Calculated properties

With r²SCAN+rVV10, we obtain for a Si atom (in C2H6ClSi; bonded to 2 C and Cl, and to Ir of the surface) of reacted SiMe2Cl2 (split into C2H6ClSi (on Ir) and Cl (on Ir)) on bare Ir(111) (coverage 0.98 per nm²) (remark: other products may be lower) a bond length d(Si-C) of 1.87 angstrom, a bond length d(Si-Cl) of 2.23 angstrom, a distance from adsorbate Si to the bonded surface Ir atom of 2.32 angstrom and a height above the topmost non-hydrogen atom of the adsorbate-free surface of 2.4 angstrom.